formula	space group	theory	result
Ti5InAl4	P4/mmm	PET-MAD-S 1.6 (machine-learned potential)	softest optical mode frequency at q = 0 (negative if unstable) 67.36 cm-1
trigonal ZnHfN<sub>2</sub>	P3m1, No. 156	HSE06 hybrid DFT	calculated E<sub>g</sub> 3.39 eV